| Crystal | System | Theory | Remark | Result |
|---|---|---|---|---|
| non-crystalline InGaZnO4 formed by cooling at 3 kelvin per picosecond | O atom (bonded to 2 Ga and 1 Zn; 2.94 Å from the defect) at interstitial H (charge +1; as a hydroxyl; nearest metals Ga at 2.3 Å, Zn at 2.4 Å, Zn at 2.5 Å, Ga at 2.6 Å and Zn at 3.2 Å) | LAK on r2SCAN geometries | such values missed their lab check; a learned potential made the glass | ¹⁷O NMR quadrupolar coupling parameter C_Q 4.37 MHz |
| amorphous In-Ga-Zn oxide (In:Ga:Zn = 2:1:1) | O atom (bonded to 4 In; 2.75 Å from the defect) at an O vacancy holding one H (charge -1; as H on metal; the missing O was bonded to 2 In and 2 Zn; nearest metals Zn at 1.5 Å, In at 2.1 Å, In at 2.2 Å, Zn at 2.4 Å and In at 3.4 Å) | r²SCAN | such values missed their lab check; a learned potential made the glass; it may ionize in a larger cell; metals trap two of the electrons, and in HSE06 such forms are almost never as stable as charge +1 | ¹⁷O NMR quadrupolar coupling parameter C_Q 1.97 MHz; quadrupole asymmetry parameter η 0.76 |
| a-In-Ga-O (cation ratio In:Ga = 1:1) | O atom (bonded to 1 In and 2 Ga; 3.09 Å from the defect) at an O vacancy holding one H (charge +1; as H on metal; the missing O was bonded to 1 In and 2 Ga; nearest metals Ga at 1.8 Å, In at 2.0 Å, Ga at 2.7 Å, Ga at 3.0 Å and In at 3.2 Å) | LAK on r2SCAN geometries | such values missed their lab check; a learned potential made the glass | ¹⁷O NMR quadrupolar coupling parameter C_Q 5.28 MHz |
| amorphous 1:1:2 indium-gallium-zinc oxide | O atom (bonded to 2 In and 2 Zn; 2.04 Å from the defect) at an O vacancy holding one H (charge -1; as H on metal; the missing O was bonded to 2 In and 2 Zn; nearest metals In at 1.7 Å, Zn at 1.9 Å, Zn at 2.0 Å, Zn at 2.6 Å and Zn at 3.3 Å) | LAK on r2SCAN geometries | such values missed their lab check; a learned potential made the glass; it may ionize in a larger cell; metals trap two of the electrons, and in HSE06 such forms are almost never as stable as charge +1; includes a lasting rearrangement of the glass | ¹⁷O NMR quadrupolar coupling parameter C_Q 1.68 MHz |
| amorphous 1:3:6 indium-gallium-zinc oxide | O atom (bonded to 2 Ga and 1 Zn; 3.68 Å from the defect) at interstitial H (charge -1; as a hydroxyl; nearest metals Zn at 2.3 Å, Zn at 2.4 Å, Ga at 2.4 Å, Zn at 2.7 Å and Zn at 2.9 Å) | r²SCAN | such values missed their lab check; a learned potential made the glass; metals trap two of the electrons, and in HSE06 such forms are almost never as stable as charge +1 | ¹⁷O NMR quadrupolar coupling parameter C_Q 4.68 MHz; quadrupole asymmetry parameter η 0.40 |
| amorphous In-Ga-Zn oxide (In:Ga:Zn = 1:3:2) | O atom (bonded to 2 Ga and 1 Zn; 3.53 Å from the defect) at an O vacancy (charge +2; the missing O was bonded to 2 Ga and 1 Zn; nearest metals Ga at 2.3 Å, Zn at 2.7 Å, Ga at 3.2 Å, Ga at 3.4 Å and Zn at 3.5 Å) | LAK on r2SCAN geometries | such values missed their lab check; a learned potential made the glass | ¹⁷O NMR quadrupolar coupling parameter C_Q 4.83 MHz |
| amorphous 4:2:3 indium-gallium-zinc oxide | O atom (bonded to 1 In, 2 Ga and 1 Zn; 2.97 Å from the defect) at an O vacancy holding one H (charge -1; as H on metal; the missing O was bonded to 1 In, 1 Ga and 2 Zn; nearest metals In at 1.4 Å, In at 2.1 Å, In at 2.1 Å, Zn at 3.0 Å and Ga at 3.4 Å) | LAK on r2SCAN geometries | such values missed their lab check; a learned potential made the glass; metals trap two of the electrons, and in HSE06 such forms are almost never as stable as charge +1 | ¹⁷O NMR quadrupolar coupling parameter C_Q 2.57 MHz |
| amorphous In2O3 | O atom (neighbours In at 2.04 Å (which has 5 O), In at 2.14 Å (5 O), In at 2.18 Å (5 O), In at 2.19 Å (6 O); 3.24 Å from the defect) at an O vacancy holding one H (charge +1; as H on metal; the missing O was bonded to 3 In; nearest metals In at 2.0 Å, In at 2.2 Å, In at 2.5 Å, In at 3.2 Å and In at 3.7 Å) | HSE06 on r2SCAN geometries | such values missed their lab check; a learned potential made the glass; the sign means little, as η is near 1 | ¹⁷O NMR quadrupolar coupling parameter C_Q -1.72 MHz; quadrupole asymmetry parameter η 0.93 |